Computed values

We ran r2SCAN+rVV10 on Rh ad-cluster of 6 atoms on Ta(110) (most favorable adsorption geometry found, cluster unreacted with the surface) (remark: this method missed its lab check) and found that its Eb = [n E_adatom/slab − E_cluster/slab − (n − 1) E_slab]/n is -0.05 eV, its adatom detachment energy (one atom, final state an isolated adatom) is -0.04 eV, its E_f/atom, referenced to the bulk metal is -0.92 eV, its energy released per atom on forming the adsorbed cluster from free gas-phase atoms (positive if exothermic) is 6.70 eV, its energy to split into supported clusters of 4 and 2 atoms is 0.07 eV and its energy to split into supported clusters of 3 and 3 atoms is 0.06 eV.